| Formula | System | Functional | Remark | Shortest bond from adsorbate Cl to surface Ga [Å] | Largest change in Si-Cl bond length on adsorption [Å] | Largest change in Si-H bond length on adsorption [Å] |
|---|---|---|---|---|---|---|
| SiH₂Cl₂/GaP(110) adsorption system with a bare substrate | molecular adsorption, coverage 0.80 nm⁻² | r2SCAN+rVV10 | at best metastable, as a reacted form is lower in r2SCAN+rVV10 | 2.93 | 0.019 | -0.005 |